MgHfO3 (magnesium hafnate) (R3c, #161) by r2SCAN -> band edge's slope at 300 K (conduction edge at a fixed lattice) -0.49 meV/K, band edge's zero point shift (conduction edge at a fixed lattice) -293 meV, band edge's shift at 300 K (conduction edge at a fixed lattice) -371 meV
cubic rubidium magnesium trifluoride by r2SCAN -> band edge's slope at 300 K (conduction edge at a fixed lattice) -0.54 meV/K, band edge's zero point shift (conduction edge at a fixed lattice) -231 meV, band edge's shift at 300 K (conduction edge at a fixed lattice) -320 meV
GaSb (gallium(III) antimonide) by r2SCAN -> band edge's slope at 300 K (conduction edge at a fixed lattice) -0.07 meV/K, band edge's zero point shift (conduction edge at a fixed lattice) -5 meV, band edge's shift at 300 K (conduction edge at a fixed lattice) -22 meV
t-tellurium by r2SCAN -> band edge's slope at 300 K (valence edge at a fixed lattice) -0.01 meV/K, band edge's zero point shift (valence edge at a fixed lattice) 4 meV, band edge's shift at 300 K (valence edge at a fixed lattice) 0.00 meV
Mg2CdTe3 (Cc) by r2SCAN -> band edge's slope at 300 K (conduction edge at a fixed lattice) -0.29 meV/K, band edge's zero point shift (conduction edge at a fixed lattice) -33 meV, band edge's shift at 300 K (conduction edge at a fixed lattice) -103 meV
Y2(CN2)3 (yttrium cyanamide) (C2/m, #12) by r2SCAN -> band edge's slope at 300 K (conduction edge at a fixed lattice) -0.10 meV/K, band edge's zero point shift (conduction edge at a fixed lattice) -156 meV, band edge's shift at 300 K (conduction edge at a fixed lattice) -165 meV
InGaAs2 (I-42d) by r2SCAN -> band edge's slope at 300 K (valence edge at a fixed lattice) 0.13 meV/K, band edge's zero point shift (valence edge at a fixed lattice) 17 meV, band edge's shift at 300 K (valence edge at a fixed lattice) 45 meV
CaAl2As2O7 (R32) by r2SCAN -> band edge's slope at 300 K (conduction edge at a fixed lattice) -0.46 meV/K, band edge's zero point shift (conduction edge at a fixed lattice) -357 meV, band edge's shift at 300 K (conduction edge at a fixed lattice) -432 meV
Mg2CaAs2 (P-3m1, #164) by r2SCAN -> band edge's slope at 300 K (valence edge at a fixed lattice) 0.10 meV/K, band edge's zero point shift (valence edge at a fixed lattice) 30 meV, band edge's shift at 300 K (valence edge at a fixed lattice) 48 meV
ZrGeO4 (I41/a) by r2SCAN -> band edge's slope at 300 K (conduction edge at a fixed lattice) -0.25 meV/K, band edge's zero point shift (conduction edge at a fixed lattice) -235 meV, band edge's shift at 300 K (conduction edge at a fixed lattice) -271 meV
titanium(IV) oxide-II (Pbcn, #60) by r2SCAN -> band edge's slope at 300 K (conduction edge at a fixed lattice) -0.20 meV/K, band edge's zero point shift (conduction edge at a fixed lattice) -263 meV, band edge's shift at 300 K (conduction edge at a fixed lattice) -286 meV
ZnGeAsP (I212121, #24) by r2SCAN -> band edge's slope at 300 K (conduction edge at a fixed lattice) -0.21 meV/K, band edge's zero point shift (conduction edge at a fixed lattice) -32 meV, band edge's shift at 300 K (conduction edge at a fixed lattice) -74 meV
GeTe (germanium(II) telluride) (Pnma, #62) by r2SCAN -> band edge's slope at 300 K (valence edge at a fixed lattice) 0.01 meV/K, band edge's zero point shift (valence edge at a fixed lattice) 4 meV, band edge's shift at 300 K (valence edge at a fixed lattice) 6 meV
ordered Mg0.2Cd0.8O (I-4, #82) by r2SCAN -> band edge's slope at 300 K (conduction edge at a fixed lattice) -0.09 meV/K, band edge's zero point shift (conduction edge at a fixed lattice) -45 meV, band edge's shift at 300 K (conduction edge at a fixed lattice) -61 meV
ordered Mg0.5Cd0.5Te (Pmn21, #31) by r2SCAN -> band edge's slope at 300 K (valence edge at a fixed lattice) 0.26 meV/K, band edge's zero point shift (valence edge at a fixed lattice) 34 meV, band edge's shift at 300 K (valence edge at a fixed lattice) 97 meV
chalcopyrite GaAs0.5P0.5 by r2SCAN -> band edge's slope at 300 K (conduction edge at a fixed lattice) -0.18 meV/K, band edge's zero point shift (conduction edge at a fixed lattice) -24 meV, band edge's shift at 300 K (conduction edge at a fixed lattice) -63 meV